Task: estimate the r2SCAN+rVV10 result for tetragonal Rb<sub>3</sub>Pb<sub>2</sub>Br<sub>5</sub>Cl<sub>2</sub> [I4/mmm].
Answer: energy separation between the two highest valence bands 0.30 eV